DFT results

Formula  Space group  System  Functional  Result
nitronium nitrate (nitrogen pentoxide)  P6_3/mmc  under an applied pressure of 0.5 GPa  rev-vdW-DF2  electron effective mass 7.74 m0
LiRhSnZr  F-43m  -  r2SCAN meta-GGA  electron effective mass 2.44 m0
SnSeTe  Immm  at 4.5 GPa  HISS  density of states within about 0.2 eV of the Fermi energy 0.110 states/eV per atom
Al2Ir2NiSiTi3  Amm2  -  GGA-PBEsol  V/N 14.2 Å3/atom